formula & symmetry & system & functional & remark & surface energy [J/m2] & measured \\
\hline
K (elemental potassium) & Im$\bar{3}$m, No. 229 & (001) surface, slab thickness = 10.4 Å & r2SCAN+rVV10 & doubtful: it includes the strain energy of another functional's geometry & 0.1 & K (Im-3m): mean surface energy 0.12 J/m² \\
CdSiO$_3$ (cadmium metasilicate) & C2/m, No. 12 & (100) surface, slab thickness = 6.7 Å & PBE & - & 0.1 & - \\
Ru$_3$Rh(010) surface & Pmmn, No. 59 & slab thickness = 4.3 Å & SevenNet-l3i5 (machine-learned potential) & - & 2.1 & - \\
Sc$_2$GaN$_3$(10$\bar{1}$0) surface & P$\bar{3}$m1, No. 164 & slab thickness = 8.1 Å & PBEsol & - & 2.8 & - \\
Ruddlesden-Popper dibarium stannate(001) surface & - & slab thickness = 6.6 Å & PBEsol & - & 0.5 & - \\
SrMgSe$_2$(110) surface & P4/mmm, No. 123 & slab thickness = 11.8 Å & PET-OMAD-S (machine-learned potential) & - & 0.2 & - \\
GaAl$_2$P$_2$As(11$\bar{2}$0) surface & P3m1, No. 156 & slab thickness = 7.8 Å & PBE & doubtful: it includes the strain energy of another functional's geometry & 0.8 & - \\
SnSi$_4$C$_3$Ge$_2$(11$\bar{2}$0) surface & R3m, No. 160 & slab thickness = 5.3 Å & PBE & - & 0.8 & - \\
Co$_2$Cu(001) surface & P2/m, No. 10 & slab thickness = 6.2 Å & PBE & - & 1.6 & - \\
TiSi (titanium monosilicide) & Cmmm, No. 65 & (100) surface, slab thickness = 9.0 Å & PBEsol & - & 1.8 & - \\
VTaC$_2$(110) surface & P4/mmm, No. 123 & slab thickness = 10.9 Å & PBEsol & doubtful: it includes the strain energy of another functional's geometry & 1.7 & - \\
RuNiSi$_2$(001) surface & P2$_1$, No. 4 & slab thickness = 4.6 Å & PET-OMat-S (machine-learned potential) & - & 1.8 & - \\